DFT results

With GGA-PBEsol, we obtain for tetragonal KIF [I4/mmm, tetragonal] a theoretical band gap Eg of 1.1 eV.
Calculations on tetragonal ZrTiPd2Cu2In2 [P-4m2, tetragonal] with SG4 yield a theoretical band gap Eg of 0.0 eV.